According to B3LYP-D4/C-PCM, the first transition state in the aqueous cleavage of the Si-O bond of Si(CH3)(OH)2-OSiH3 (a cluster model of a low-k organosilicate) by F⁻ with NH4⁺ (3 further explicit waters, etchant at 1 mol/L, its parts already together, associative path; at this point: Si-F forms) has a Si-O distance (bond to the leaving group) of 1.678 Å, a magnitude of the imaginary frequency of 146 cm-1, a Si-F distance (forming bond) of 2.230 Å and an angle between the forming bond and the bond to the leaving group of 173 degrees.
At the B3LYP-D4/C-PCM level, the fourth transition state in the aqueous cleavage of the Si-O bond of Si(OSiH3)2(OH)-OSiH3 (a cluster model of SiO2) by HF with HCl (3 further explicit waters, etchant at 1 mol/L, its parts already together, associative path; at this point: Si-O breaks) shows a Si-O distance (bond to the leaving group) of 2.238 Å and a magnitude of the imaginary frequency of 122 cm-1.
At the B3LYP-D4/C-PCM level, the second transition state in the aqueous cleavage of the Si-O bond of Si(OH)3-OZr(OH)3 (a cluster model of a silicate of Zr) by HF with H3O⁺ (3 further explicit waters, etchant at 1 mol/L, its parts already together, associative path; at this point: 3 H transfers) shows a Si-O distance (bond to the leaving group) of 1.734 Å and a magnitude of the imaginary frequency of 529 cm-1.
According to B3LYP-D4/C-PCM, the second intermediate in the aqueous cleavage of the Si-O bond of Si(OSiH3)(OH)2-OSiH3 (a cluster model of SiO2) by HF with HCl (3 further explicit waters, etchant at 1 mol/L, its parts already together, associative path; at this point: adduct) has a Si-O distance (bond to the leaving group) of 1.845 Å, a Si-F distance (new bond) of 1.685 Å and an angle between the new bond and the bond to the leaving group of 176 degrees.
According to B3LYP-D4/C-PCM, aqueous Si(OSi(OH)3)(OH)2-OSi(OH)3 (before any attack on the bond shown by the dash) has a Si-O distance (bond to the leaving group) of 1.627 Å.
At the B3LYP-D4/C-PCM level, the third intermediate in the aqueous cleavage of the Si-O bond of SiF3-OSi(OH)2F (a cluster model of SiO2) by water (3 further explicit waters, in pure water, associative path; at this point: adduct) shows a Si-O distance (bond to the leaving group) of 1.957 Å.
According to B3LYP-D4/C-PCM, the first transition state in the aqueous cleavage of the Si-O bond of Si(OH)3-OTi(OH)3 (a cluster model of a silicate of Ti) by water (helped by H3PO4) (3 further explicit waters, etchant at 1 mol/L, associative path; at this point: Si-O forms) has a Si-O distance (bond to the leaving group) of 1.689 Å, a magnitude of the imaginary frequency of 117 cm-1, a Si-O distance (forming bond) of 2.299 Å and an angle between the forming bond and the bond to the leaving group of 180 degrees.
At the B3LYP-D4/C-PCM level, the third transition state in the aqueous cleavage of the Si-O bond of Si(NHSiH3)(OSiH3)(OH)-OSiH3 (a cluster model of silicon oxynitride) by HF (3 further explicit waters, etchant at 1 mol/L, associative path; at this point: Si-O breaks) shows a Si-O distance (bond to the leaving group) of 2.253 Å and a magnitude of the imaginary frequency of 79 cm-1.
At the B3LYP-D4/C-PCM level, the intermediate in the aqueous cleavage of the Si-O bond of Si(OSiH3)(CH3)2-OSiH3 (a cluster model of a low-k organosilicate) by acid hydrolysis with H3O⁺ (3 further explicit waters, etchant at 1 mol/L, associative path; at this point: adduct) shows a Si-O distance (bond to the leaving group) of 2.131 Å.
At the B3LYP-D4/C-PCM level, the fourth transition state in the aqueous cleavage of the Si-O bond of Si(NHSiH3)(OSiH3)(OH)-OSiH3 (a cluster model of silicon oxynitride) by acid hydrolysis with H3O⁺ (3 further explicit waters, etchant at 1 mol/L, associative path; at this point: Si-O breaks) shows a Si-O distance (bond to the leaving group) of 2.393 Å and a magnitude of the imaginary frequency of 89 cm-1.
According to B3LYP-D4/C-PCM, the second intermediate in the aqueous cleavage of the Si-O bond of Si(OSiH3)F2-OSiH3 (a cluster model of SiO2) by HF with HCl (3 further explicit waters, etchant at 1 mol/L, its parts already together, associative path; at this point: adduct) has a Si-O distance (bond to the leaving group) of 1.870 Å.
According to B3LYP-D4/C-PCM, the second transition state in the aqueous cleavage of the Si-O bond of Si(OSiH3)2(CH3)-OSiH3 (a cluster model of a low-k organosilicate) by HF with HCl (3 further explicit waters, etchant at 1 mol/L, its parts already together, associative path; at this point: Si-O breaks) has a Si-O distance (bond to the leaving group) of 2.264 Å and a magnitude of the imaginary frequency of 68 cm-1.
At the B3LYP-D4/C-PCM level, the third intermediate in the aqueous cleavage of the Si-O bond of Si(NH2)2(OH)-OSiH3 (a cluster model of silicon oxynitride) by acid hydrolysis with H3O⁺ (3 further explicit waters, etchant at 1 mol/L, associative path; at this point: adduct) shows a Si-O distance (bond to the leaving group) of 1.644 Å.
According to B3LYP-D4/C-PCM, the first transition state in the aqueous cleavage of the Si-O bond of SiF2-O in the ring SiF2O(SiH2O)3 (a cluster model of SiO2) by OH⁻ (3 further explicit waters, etchant at 1 mol/L, associative path; at this point: Si-O forms and H transfer) has a Si-O distance (bond to the leaving group) of 1.612 Å, a magnitude of the imaginary frequency of 146 cm-1, a Si-O distance (forming bond) of 2.396 Å and an angle between the forming bond and the bond to the leaving group of 81 degrees.
At the ωB97X-D3(BJ) level, the transition state of the gas-phase reaction Si(OCH3)3(CH2CH2CH3) + SiH3NHSiH3 → Si(OCH3)2(N(SiH3)2)(CH2CH2CH3) + CH3OH (singlet path; second reactant: a molecular model of an imide bridge; surface modeled: silicon nitride) shows a Si-O distance (breaking bond) of 1.82 Å, a Si-O Mayer bond order (breaking bond) of 0.75, a H-N distance (breaking bond) of 1.45 Å, a H-N Mayer bond order (breaking bond) of 0.28, a Si-N distance (forming bond) of 1.99 Å and a Si-N Mayer bond order (forming bond) of 0.71.
According to B3LYP-D4/C-PCM, the second intermediate in the aqueous cleavage of the Si-O bond of Si(OH)F2-OSi(OH)3 (a cluster model of SiO2) by F⁻ (3 further explicit waters, etchant at 1 mol/L, associative path; at this point: adduct) has a Si-O distance (bond to the leaving group) of 1.728 Å.
At the B3LYP-D4/C-PCM level, the second intermediate in the aqueous cleavage of the Si-O bond of Si(OSiH3)2(OH)-OSiH3 (a cluster model of SiO2) by NH2O⁻ (3 further explicit waters, etchant at 1 mol/L, associative path; at this point: adduct) shows a Si-O distance (bond to the leaving group) of 1.798 Å.
At the B3LYP-D4/C-PCM level, the third transition state in the aqueous cleavage of the Si-O bond of Si(OH)2F-OSi(OH)3 (a cluster model of SiO2) by water (helped by H3PO4) (3 further explicit waters, etchant at 1 mol/L, associative path; at this point: Si-O breaks) shows a Si-O distance (bond to the leaving group) of 2.246 Å and a magnitude of the imaginary frequency of 141 cm-1.
According to B3LYP-D4/C-PCM, the second intermediate in the aqueous cleavage of the Si-O bond of Si(OH)2-O in the ring Si(OH)2O(SiH2O)2 (a cluster model of strained SiO2) by water (3 further explicit waters, in pure water, associative path; at this point: adduct) has a Si-O distance (bond to the leaving group) of 1.681 Å.
At the B3LYP-D4/C-PCM level, the second intermediate in the aqueous cleavage of the Si-O bond of Si(OH)3-OSiF3 (a cluster model of SiO2) by water (3 further explicit waters, in pure water, associative path; at this point: adduct) shows a Si-O distance (bond to the leaving group) of 1.812 Å.
At the B3LYP-D4/C-PCM level, the second intermediate in the aqueous cleavage of the Si-O bond of SiF3-OSi(OH)2F (a cluster model of SiO2) by water (3 further explicit waters, in pure water, associative path; at this point: adduct) shows a Si-O distance (bond to the leaving group) of 1.658 Å.
At the B3LYP-D4/C-PCM level, the second intermediate species formed when an aqueous H2PO4⁻ ion breaks the silicon–oxygen bond of the SiO2 model compound Si(OH)2F-OSiH3 (3 further explicit waters, etchant at 1 mol/L, associative path; at this point: adduct) shows a Si-O distance (bond to the leaving group) of 1.962 Å.
At the B3LYP-D4/C-PCM level, the third intermediate in the aqueous cleavage of the Si-O bond of Si(NHSiH3)(OSiH3)(OH)-OSiH3 (a cluster model of silicon oxynitride) by water (3 further explicit waters, in pure water, associative path; at this point: adduct) shows a Si-O distance (bond to the leaving group) of 1.995 Å.
At the B3LYP-D4/C-PCM level, the second activated complex formed when an aqueous HF2⁻ ion cleaves the silicon–oxygen bond of the SiO2 model compound SiF3-OSiF3 (3 further explicit waters, etchant at 1 mol/L, associative path; at this point: Si-F forms and 4 H transfers) shows a Si-O distance (bond to the leaving group) of 1.736 Å, a magnitude of the imaginary frequency of 95 cm-1, a Si-F distance (forming bond) of 2.262 Å and an angle between the forming bond and the bond to the leaving group of 83 degrees.
According to B3LYP-D4/C-PCM, the first transition state in the aqueous cleavage of the Si-O bond of Si(OSiH3)2(OH)-OSiH3 (a cluster model of SiO2) by H2O2 (keeping its O-O bond) (3 further explicit waters, etchant at 1 mol/L, associative path; at this point: Si-O forms and H transfer) has a Si-O distance (bond to the leaving group) of 1.718 Å, a magnitude of the imaginary frequency of 324 cm-1, a Si-O distance (forming bond) of 1.937 Å and an angle between the forming bond and the bond to the leaving group of 176 degrees.
According to B3LYP-D4/C-PCM, the first transition state in the aqueous cleavage of the Si-O bond of Si(C2H5)(OH)2-OSiH3 (a cluster model of a low-k film or a silane's monolayer) by HF (3 further explicit waters, etchant at 1 mol/L, associative path; at this point: Si-F forms and H transfer) has a Si-O distance (bond to the leaving group) of 1.704 Å, a magnitude of the imaginary frequency of 152 cm-1, a Si-F distance (forming bond) of 2.129 Å and an angle between the forming bond and the bond to the leaving group of 173 degrees.
At the B3LYP-D4/C-PCM level, the second transition state in the aqueous cleavage of the Si-O bond of Si(OSiH3)(OH)2-OSiH3 (a cluster model of SiO2) by HF with H3PO4 (3 further explicit waters, etchant at 1 mol/L, its parts already together, associative path; at this point: H transfer) shows a Si-O distance (bond to the leaving group) of 1.827 Å and a magnitude of the imaginary frequency of 501 cm-1.
According to B3LYP-D4/C-PCM, the second transition state in the aqueous cleavage of the Si-O bond of Si(OH)2F-OSiH3 (a cluster model of SiO2) by HF with HCl (3 further explicit waters, etchant at 1 mol/L, its parts already together, associative path; at this point: H transfer) has a Si-O distance (bond to the leaving group) of 1.812 Å and a magnitude of the imaginary frequency of 496 cm-1.
According to ωB97X-D3(BJ), the reactant complex for CH3C(O)OH + cyclo[OSiH2OSiH2OSiH2OSiH2] → CH3C(O)OSiH2OSiH2OSiH2OSiH2OH in the gas phase (singlet; second reactant: a molecular model of a siloxane ring of four Si; surface modeled: silica) has a Si-O distance (bond that the reaction forms) of 3.08 Å and a Si-O Mayer bond order (bond that the reaction forms) of 0.04.
According to B3LYP-D4/C-PCM, the third intermediate in the aqueous cleavage of the Si-O bond of Si(OH)3-OGa(OH)2(H2O) (a cluster model of a silicate of Ga) by water (helped by H3PO4) (3 further explicit waters, etchant at 1 mol/L, associative path; at this point: adduct) has a Si-O distance (bond to the leaving group) of 1.881 Å.
At the B3LYP-D4/C-PCM level, the transition state in the aqueous cleavage of the Si-O bond of Si(OSiH3)(CH3)2-OSiH3 (a cluster model of a low-k organosilicate) by HF with H3O⁺ (3 further explicit waters, etchant at 1 mol/L, its parts already together, direct path with no adduct; at this point: Si-F forms, Si-O breaks and 3 H transfers) shows a Si-O distance (bond to the leaving group) of 1.833 Å, a magnitude of the imaginary frequency of 373 cm-1, a Si-F distance (forming bond) of 2.004 Å and an angle between the forming bond and the bond to the leaving group of 174 degrees.
At the ωB97X-D3(BJ) level, the product complex of the gas-phase ligand exchange Cu(dmap)2 + Si2H6 → CuH(dmap) + CH3N(CH3)CH2CH(CH3)OSiH2SiH3 (doublet; dmap: 1-dimethylamino-2-propoxide) shows a Si-O distance (bond that the reaction forms) of 1.74 Å and a Si-O Mayer bond order (bond that the reaction forms) of 0.79.